Task: estimate the PBEsol ΔSCF on r2SCAN geometries result for Ba on Hf's site next to C on O's site in monoclinic HfO2 in P21/c (charge +2, on the O site with 3 Hf at 2.04 to 2.14 Å, atom: Ba with 8 O at 2.36 to 3.18 Å, part of the defect) (remark: such values missed their lab check, which had only other elements).
Answer: core-level Ba 3d binding-energy shift (relative to Ba on Hf's site at charge -2) 1.96 eV